Task: estimate the PET-MAD-S 1.6 (machine-learned potential) result for ordered Mg0.5Cd0.5Se0.5S0.5 (#1).
Answer: lowest ω_opt(Γ) (< 0 if imaginary) 38.44 cm⁻¹

Q: What does SevenNet-l3i5 (machine-learned potential) give for Fe2Pd3Cu (P4/mmm)?
A: The lowest ω_opt(Γ) (< 0 if imaginary) is 63.26 cm⁻¹.

Task: estimate the MACE-MPA-0+D3(BJ) (machine-learned potential) result for ordered ScHf0.5Zr0.5NO2 (#5).
Answer: lowest ω_opt(Γ) (< 0 if imaginary) -82.46 cm⁻¹

Task: estimate the r2SCAN+D3(BJ)-ATM result for MgHfSiO5 (#9).
Answer: lowest ω_opt(Γ) (< 0 if imaginary) 88.91 cm⁻¹, orientationally averaged electronic relative permittivity εr,∞ 3.185 and isotropically averaged refractive index n(λ → ∞) 1.785